DFT results

optB88-vdW//rev-vdW-DF2 predicts that C2H5* → CH3CH* + H* on Al/Cu-terminated η2-CuAl(001) (axes b < c < a) (remark: the same calculation in rev-vdW-DF2 missed its lab check) has a forward activation barrier from the adsorbed reactant of 1.75 eV.
r2SCAN+rVV10 gives a free-standing fluorite (Fm-3m) CeO2(111) slab with 5 cation layers (under -2% biaxial strain, clean surfaces) (remark: not checked against measurements) a surface energy per unit area (mean of both faces, relative to the equally strained crystal) of 0.95 J/m², an energy relative to the bulk cubic (fluorite, Fm-3m) phase without strain of 317.9 meV per cation, an energy of the equally strained crystal that it was cut from relative to the bulk cubic (fluorite, Fm-3m) phase without strain of 26.5 meV per cation and an absolute electrostatic potential energy difference between the vacuum regions on either side of the slab of 0.00 eV.
PBEsol on rescaled r2SCAN geometries predicts that one Cl atom captured by the C monovacancy in Ti2AlC [P6_3/mmc] (Cl neighboring 6 Ti, incl. C vacancy formation, μ_Cl from Cl2(g), μ_C from pure C) (remark: not checked against measurements) has a solution energy E_sol excluding zero-point energy of 1.20 eV and a solution energy including r2SCAN zero-point energy of 1.25 eV.
HSE06 on r2SCAN+rVV10 geometries predicts that (Mg, Si)-codoped w-GaN with Mg on 8.33% and Si on 8.33% of cation sites ((0001) epitaxial film, biaxial strain of -2%, alloy modelled by one Ga40Mg4Si4N48 SQS, spatially uniform P reversal passing through hexagonal BN-like layers) has a calculated bandgap (at the transition state) of 3.18 eV.
LAK + Landauer transport gives Mg at the Σ19 (331)[1-10] symmetric tilt grain boundary in fcc Cu (substituting for Cu, 3.59 solute atoms per nm²) (remark: the same calculation in r2SCAN missed its lab check on pure metals' clean boundaries; may not be converged) an impurity-induced excess boundary resistance (resistance × area) of -0.020 fΩ m², an area-specific resistance of 0.244 fΩ m², a mean electron reflection probability of 22.0 % and an area-normalised Landauer conductance, G/A of 0.9013 ×10¹⁵ S/m².
ωB97M-V//ωB97X-D3(BJ) predicts that the protolytic elimination of CH4 from B(CH3)(NH2)2 + NH3 to form B(NH2)3 in the gas phase has a κ_Eckart (highest TS, 100 °C) of 12, a κ_Eckart (highest TS, 200 °C) of 3.4, a κ_Eckart (highest TS, 300 °C) of 2.2 and a κ_Eckart (highest TS, 400 °C) of 1.7.
rev-vdW-DF2 gives the reaction Ir(cod)(Cp)* → Ir(cod)* + (Cp)* on Ir(211) precovered with 7.7 O per nm² (1.82 nm² cell, cod: 1,5-cyclooctadiene) (remark: this method missed its lab check on clean surfaces' barriers; the clean surface's value is doubtful; the clean surface was searched harder than the layer; DFT didn't follow the whole path; it binds differently on the clean surface) a transition-state energy relative to that on the clean surface, both referenced to the gas phase of 1.63 eV.
r2SCAN meta-GGA predicts that an O atom (bonded to 4 Zn; 2.65 Å from the defect) at an O vacancy (charge 0; the missing O was bonded to 1 In and 3 Zn; nearest metals Zn at 1.3 Å, Zn at 1.5 Å, Zn at 2.1 Å, In at 2.6 Å and In at 3.4 Å) in amorphous In-Zn-O with In:Zn = 1:5 (remark: not checked against measurements; a learned potential made the glass; includes a lasting rearrangement of the glass; with the core hole its sign may differ) has an initial-state O 1s binding energy relative to the average for oxygen in the defect-free film of 0.36 eV and an initial-state O 1s core-level binding energy shift relative to the same atom in the defect-free structure of 0.16 eV.